Compound, Symmetry, Functional, Remark, Enthalpy of mixing ΔH_mix from the Cc end members In₂Te₅ and Ga₂Te₅ [meV per atom]
ordered In₀.₅Ga₁.₅Te₅, Cm, HSE06+D3(BJ), doubtful: it includes the strain energy of another functional's geometry, 7.462